First-principles data

compound; system; theory; remark; isotropic ¹¹⁹Sn hyperfine coupling a [MHz]; axial ¹¹⁹Sn hyperfine coupling b (A∥ = a + 2b) [MHz]
cassiterite (stannic oxide); manganese substituting for tin, charge -1, spin 2, about C2h symmetry, nucleus: Sn with 6 O at 2.00 to 2.08 Å, 3.71 Å from the atom with the most spin, mean of 2 alike; DD-PBE0 on HSE06 geometries; "rough, as it's sensitive to the k-mesh; the isotropic part lacks core polarization"; -27.7; -1.12